First-principles data

1. monoclinic lanthanum gallium americium oxide (LaGa₄Am₃O₁₂) in Pm: r2SCAN average La Bader charge 2.15 e, average Ga Bader charge 2.00 e, average Am Bader charge 2.09 e, average O Bader charge -1.37 e
2. monoclinic Mn-Pd-Au compound Mn₂Pd₃Au₄ in C2/m: r2SCAN elastic modulus c46 2.6 GPa